compound & case & theory & remark & quadrupole coupling C_Q of ⁷¹Ga [MHz] \\
\hline
amorphous InGaZnO4 of low density (5.53 g/cm³) & Ga atom (bonded to 4 O at 1.83 to 1.92 Å), defect-free, quenched sample 6 & r2SCAN with semicore states & such values missed their lab check; a learned potential made the glass & 23.6 \\